DFT results

| crystal | space group | theory | r2SCAN gap without the coupling [eV] |
|---|---|---|---|
| KNaYF5 | C2/c | r²SCAN | 7.13 |
| Rb2AuF5 | P4/mmm | r²SCAN | 0.65 |
| Na2Ga2Te3 | C2/m | r²SCAN | 1.57 |
| Na6Be8O11 | P-1, #2 | r²SCAN | 4.30 |
| Ac3MoN5 | I4/mcm, #140 | r²SCAN | 0.96 |
| C10H8O4 | P-1, #2 | r²SCAN | 2.02 |
| MgBeB14 | Imma, #74 | r²SCAN | 1.19 |
| BaHgS2 | Pmc21, #26 | r²SCAN | 1.46 |
| C14H8N2O6U | P-1, #2 | r²SCAN | 1.37 |
| LuScN2 | R-3m, #166 | r²SCAN | 0.20 |
| NASICON-type RbSn2(PO4)3 | - | r²SCAN | 4.54 |
| Ag2CuIBr2 | Cmc21 | r²SCAN | 1.16 |
| AsSeS | C2/m, #12 | r²SCAN | 0.35 |
| Zr(NH3)F4 | P-1 | r²SCAN | 5.50 |
| C17H8Fe2O5 | P-1, #2 | r²SCAN | 2.03 |
| C8H20Cl4N2Pb | P21/c, #14 | r²SCAN | 3.46 |